DFT results

monoclinic F4 K2 O2 W1 (C2/m, No. 12) by r2SCAN => mean distance from K to its 12 nearest neighbours 2.940 Å